First-principles data

crystal, space group, case, method, remark, result
zinc-blende GaAs, F-43m, "Ga on As's site next to interstitial Li, charge 0, Cs but nearly C3v symmetry, atom: the defect's Li, with 7 Ga and 3 As as neighbours", r²SCAN, a nearby empty level may soften the modes too much, "single-atom (Einstein) wavenumber (stiffest axis, with all other atoms held) 381 cm-1; single-atom (Einstein) wavenumber (middle axis, with all other atoms held) 347 cm-1; single-atom (Einstein) wavenumber (softest axis, with all other atoms held) 342 cm-1"
w-aluminum nitride, -, "C_N–B_Al, charge 0, C1 but nearly Cs symmetry, atom: the defect's B, with 1 C and 3 N as neighbours", RPBE at r2SCAN's lattice, -, "single-atom (Einstein) wavenumber (stiffest axis, with all other atoms held) 753 cm-1"
4H-silicon carbide, P6_3mc, "Sc_Si–Cl_C, 4H polytype, charge -2, C1 symmetry, atom: the defect's Cl, with 3 Si and 1 Sc as neighbours", r²SCAN, -, "single-atom (Einstein) wavenumber (stiffest axis, with all other atoms held) 367 cm-1; single-atom (Einstein) wavenumber (middle axis, with all other atoms held) 307 cm-1; single-atom (Einstein) wavenumber (softest axis, with all other atoms held) 235 cm-1"